Calculations on O3-NaCoO2 in R-3m, #166 (uniaxial [1-100] strain of +0.5%) with WC (remark: doubtful) yield an effective mass of electrons of 1.10 m0.